Simulation summary

crystal & symmetry & system & functional & remark & formation energy [eV atom⁻¹] \\
\hline
CdGeMgO$_6$Sn & R3, #146 & - & RPBE & - & -1.59 \\
O$_8$Pb$_2$SiSn & P2, #3 & - & DFT-PBEsol & - & -1.54 \\
AsGa$_2$N & P3m1, #156 & - & r2SCAN+D4 & doubtful: it includes the strain energy of another functional's geometry & -0.20 \\
1T-titanium diselenide & P$\bar{3}$m1, #164 & ultrathin sheet, 1 ML & rev-vdW-DF2 & - & -1.07 \\
Ge$_2$LaO$_8$Ta & I$\bar{4}$m2, #119 & - & MACE-MPA-0+D3(BJ) (machine-learned potential) & - & -2.52 \\
CoGeNiSi & Pmc2$_1$, #26 & - & SevenNet-l3i5 (machine-learned potential) & doubtful: it relaxed to a cell whose proportions differ from the given one's by over 8% & -0.39 \\
AuHf$_2$Ti$_2$Zn & Cm, #8 & - & PET-OMat-S (machine-learned potential) & - & -0.29 \\
N$_5$Nb$_2$TaV$_2$ & P3m1, #156 & - & DFT-PBEsol & - & -1.32 \\
M-yttrium niobate & - & - & DFT-PBE & doubtful: it includes the strain energy of another functional's geometry & -3.10 \\
NbS$_3$TeW & - & ultrathin sheet & DFT-PBE & doubtful: it includes the strain energy of another functional's geometry & -0.74 \\
Mo2S3Se & Cm & sheet, 1 layer & rVV10 & doubtful: it includes the strain energy of another functional's geometry & -0.76 \\
Br$_6$CsK$_2$Rb$_3$ & Cmmm, #65 & - & DFT-PBE & - & -1.78 \\